- LiCu₃S₂ in P-4m2: HSE06 volume 14.5 Å^3/atom